First-principles data

| compound | method | O-Si distance in the transition state (breaking bond) [Å] | magnitude of the transition state's imaginary frequency (rigid slab) [cm-1] | net Bader charge on the adsorbate in the transition state [e] | zero-point correction to the forward barrier [eV] |
|---|---|---|---|---|---|
| SiH3OH(ads) → SiH3(ads) + OH(ads) on Mo3Si(110) with Si termination | rev-vdW-DF2 | 2.52 | 82 | -0.97 | -0.05 |